| compound | space group | case | method | remark | result | expt. |
|---|---|---|---|---|---|---|
| MgZn<sub>5</sub>Se<sub>6</sub> | R32 | - | MACE-MPA-0 (machine-learned potential) | without LO-TO splitting | ω<sub>max</sub>(Γ) 266 cm^-1 | - |
| NaLiV<sub>2</sub>Se<sub>3</sub>S | C2/m | +3% biaxial strain in the (001) plane, other dimensions held | r2SCAN meta-GGA | doubtful: the gap is so narrow that the bands may be inverted | electron effective mass 0.89 m_e | - |
| Sr2GaP2O8F2 | P21/c | +1.5% biaxial strain in the (001) plane | DFT-LDA | - | computed band-gap energy 0.00 eV | - |
| NaHgS | C2/m | - | r2SCAN meta-GGA | - | electron effective mass 0.44 m_e | - |
| Cu<sub>2</sub>HfP<sub>2</sub> | P-3m1 | - | HSE06 hybrid DFT | - | lowest zone-centre optic mode frequency (negative when imaginary) 106.0 cm^-1 | - |
| BaPb5ZrO8 | Immm | - | MACE-MPA-0 (machine-learned potential) | - | B<sub>0</sub> 82 GPa | - |
| CsVAs<sub>2</sub>O<sub>7</sub> | C2 | +1.5% biaxial strain in the (010) plane | vdW-DF-cx | - | computed band-gap energy 0.17 eV | - |
| Zr<sub>2</sub>AlC MAX phase | - | - | MACE-MPA-0 (machine-learned potential) | - | average volume per atom 17.3 Å^3/atom | - |
| Tm<sub>3</sub>PbGe | Pm-3m | - | MVS | - | electronic density of states near the Fermi level (within about 0.2 eV) 3.047 states/eV per atom; spin polarisation near the Fermi level -94.94 %; highest spin moment of any atom 2.272 Bohr magnetons | - |
| Na5Co2S4Br | I4mm | - | DFT (PBEsol) | - | highest spin moment of any atom 1.742 Bohr magnetons | - |
| Sc2In2Al3N7 | Cm | -2.4% uniaxial strain along [010] | DFT (PBEsol) | - | average volume per atom 10.4 Å^3/atom | - |
| Tl<sub>2</sub>Sc<sub>2</sub>Bi<sub>2</sub>S | I4/mmm | - | r2SCAN+rVV10 | - | theoretical density 7.622 g/cm3; ⟨d<sub>NN</sub>⟩ 2.871 Å; lattice parameter a 4.877 Å; cell parameter along the c axis 17.38 Å; average distance from the Tl site to its 5 nearest neighbors 3.535 Å | - |
| Cr<sub>2</sub>Co<sub>3</sub>Cu | P4/mmm | - | DFT (PBEsol) | doubtful | highest spin moment of any atom 0.329 Bohr magnetons | - |
| AsSBr | P-1 | - | MN15 | doubtful: the cells may differ in a second way, such as a distortion that only some of them made, so their differences needn't come from the stated change | computed band-gap energy 3.30 eV | AsSBr (phase not stated): optical gap 2.67 eV (absorption edge) |
| MoPt<sub>3</sub>Cu<sub>2</sub> | P4/mmm | - | r2SCAN meta-GGA | - | lattice parameter a 2.768 Å; cell parameter along the c axis 11.01 Å; theoretical density 15.92 g/cm3; ⟨d<sub>NN</sub>⟩ 2.662 Å; shortest bond length from Cu to its first coordination sphere 2.620 Å; d<sub>max</sub> from Cu to its first coordination shell 2.768 Å | - |
| C12H16Cl2AuN4O2 | P-1 | +1.6% biaxial strain in the (001) plane, other dimensions held | rVV10 | - | strain energy 0.507 meV/atom; mean in-plane stress (negative in compression) 0.447 GPa | - |